Computed values

Calculations on Cl5 Ga3 O1 in No. 14 with r2SCAN+rVV10 yield a magnetization M of 0.00 Bohr magnetons per atom.
Calculations on Ba2BiCdO6 in R-3 with r2SCAN, from the Fermi surface yield a ⟨ω_p⟩ of 2.50 eV.